DFT results

crystal	symmetry	system	method	remark	surface energy [J/m2]	measured
Si3C (11-20)	R3m	4.9 Å thick film	DFT-PBEsol	-	1.18	-
Pt2InAs	Pmn21	(100) surface, 5.5 Å film	DFT (LDA)	-	1.37	-
ordered Sb2S1.5Te1.5 (010)	C2/m	4.1 Å thick film	DFT-PBE	-	0.08	-
LiGaAsI	R3m	(11-20) surface, 8.3 Å film	PBE+D3	doubtful: it includes the strain energy of another functional's geometry	0.48	-
ordered Zr0.2Ti0.8N (001)	I4/m	8.7 Å thick film	LDA (VWN)	doubtful: it includes the strain energy of another functional's geometry	1.70	-
InAlS3 (10-10)	R-3	5.5 Å thick film	PBE+D3	doubtful: it includes the strain energy of another functional's geometry	0.42	-
In (indium)	P63/mmc	(10-10) surface plane, 14.5 Å thick film	MACE-MPA-0 (machine-learned potential)	-	0.32	In (I4/mmm): mean surface energy 0.674 J/m² (high temperature, near melting point)
Au2S3	Fdd2	(010) surface, 7.1 Å film	MACE-MPA-0 (machine-learned potential)	-	0.38	-
chalcostibite CuSbS2	Pnma	(100) surface, 6.0 Å film	DFT-PBE	doubtful: it includes the strain energy of another functional's geometry	0.39	-
LaOF (lanthanum oxyfluoride)	F-43m	(110) surface plane, 10.2 Å thick film	DFT-PBEsol	doubtful: it includes the strain energy of another functional's geometry	0.78	-
InGaPSb	R3m	(11-20) surface, 8.4 Å film	MACE-MPA-0 (machine-learned potential)	-	0.26	-
NiAl5	C2/m	(100) surface, 6.7 Å film	DFT-PBE	-	0.85	-
YTeF	P4/nmm	(100) surface, 12.2 Å film	LAK	doubtful: it includes the strain energy of another functional's geometry	0.48	-
ScAlO3 (scandium aluminate)	R3c	(11-20) surface plane, 7.7 Å thick film	MACE-MPA-0 (machine-learned potential)	-	1.41	-
ScAuGe (110)	F-43m	6.7 Å thick film	DFT-PBE	-	1.35	-
FeSe	P63/mmc	(11-20) surface, 3.7 Å film	DFT (r2SCAN)	doubtful: it includes the strain energy of another functional's geometry	0.19	-
CrB (chromium monoboride)	Cmcm	(001) surface plane, 14.5 Å thick film	DFT-PBEsol	-	4.32	-
WP2	Cmc21	(010) surface, 5.6 Å film	SevenNet-l3i5 (machine-learned potential)	-	0.61	-
HfSiS (100)	P4/nmm	7.0 Å thick film	RPBE	doubtful: it includes the strain energy of another functional's geometry	1.27	-
TiMoN (100)	Imma	8.3 Å thick film	MACE-MPA-0 (machine-learned potential)	-	2.17	-
Cd3SSe2 (100)	Imm2	6.5 Å thick film	MACE-MPA-0 (machine-learned potential)	-	0.31	-
ThOs2Si2	I4/mmm	(100) surface, 8.4 Å film	rVV10	doubtful: it includes the strain energy of another functional's geometry	2.31	-
TiCoCu2 (110)	Pmmm	6.5 Å thick film	DFT-PBE	-	1.65	-
HfPtSi (110)	F-43m	8.6 Å thick film	PET-OMAD-S (machine-learned potential)	-	2.15	-
In2GaP3 (100)	Imm2	8.1 Å thick film	SevenNet-0 (machine-learned potential)	-	0.55	-
CaCdGeP2 (11-20)	P63mc	5.9 Å thick film	DFT-PBEsol	-	0.73	-
V2CAs MAX phase (11-20)	-	6.1 Å thick film	SevenNet-0 (machine-learned potential)	-	1.96	-
InGaO3 (0001)	R-3	18.6 Å thick film	SevenNet-l3i5 (machine-learned potential)	-	0.98	-
Ru2IrAg (110)	Pmmm	4.5 Å thick film	PET-OMAD-S (machine-learned potential)	-	1.97	-
monoclinic gallium oxide (100)	-	18.2 Å thick film	rSCAN	doubtful: it includes the strain energy of another functional's geometry	0.76	-
AlNbO4	Pbcn	(010) surface, 5.6 Å film	DFT-PBEsol	-	0.81	-
Ag2Ti2SiGe (100)	Pmn21	3.8 Å thick film	DFT-PBEsol	-	1.52	-